When the reaction Ru(PhEt)(Et-chd) → Ru(PhEt)* + Et-chd (Ru(PhEt)(Et-chd) = (1-ethyl-1,4-cyclohexadiene)(ethylbenzene)ruthenium) at a full inhibitor layer of trimethoxy(propyl)silane (bound by Si(nPr)(OMe)3 + H* → SiC5H13O2* + CH4O; 2.8 per nm²) on a-SiO₂ with a surface OH coverage of 4.1 per nm² (1.45 nm² periodic slab, gas held at 10 Pa) is calculated with transition-state theory on optB88-vdW//r2SCAN+rVV10 (remark: not checked against measurements; from a constrained structure, not a true saddle; one patch of a glass that a learned potential made; the slab has a lower form; with estimated vibrations), the log10(k/s⁻¹) from the adsorbed state at 250 °C is -44.2.